According to OFR2, rhombohedral Mo1 Ta2 V3 (R-3m) (remark: doubtful: it includes the strain energy of another functional's geometry) has an alloy formation enthalpy from the Fd-3m parent compounds TaV<sub>2</sub> and TaMo<sub>2</sub> of -93.18 meV atom⁻¹.